DFT results

wurtzite BeO, Sc$_{\mathrm{Be}}$ center by DD-RSH-CAM → distance between Sc and its nearest neighbor O in the +1 charge state 1.90 Å, Sc dopant offset from the lattice site at q = +1 0.12 Å, distance between Sc and its nearest neighbor O in the 0 charge state 1.95 Å, Sc dopant offset from the lattice site at q = 0 0.20 Å, distance between Sc and its nearest neighbor O in the -2 charge state 1.99 Å, Sc dopant offset from the lattice site at q = -2 0.48 Å
rhombohedral BaTiO$_{3}$, Sc$_{\mathrm{Ba}}$ center by DD-RSH-CAM → distance between Sc and its nearest neighbor O in the +1 charge state 2.05 Å, Sc dopant offset from the lattice site at q = +1 0.92 Å, distance between Sc and its nearest neighbor O in the 0 charge state 2.04 Å, Sc dopant offset from the lattice site at q = 0 0.92 Å
ferroelectric LiTaO3 (space group R3c), Sc on Ta's site by DD-RSH-CAM (remark: this charge state isn't settled) → distance between Sc and its nearest neighbor O in the +4 charge state 1.90 Å, Sc dopant offset from the lattice site at q = +4 0.50 Å, distance between Sc and its nearest neighbor O in the +3 charge state 1.88 Å, Sc dopant offset from the lattice site at q = +3 0.77 Å, distance between Sc and its nearest neighbor O in the +1 charge state 1.94 Å, Sc dopant offset from the lattice site at q = +1 0.50 Å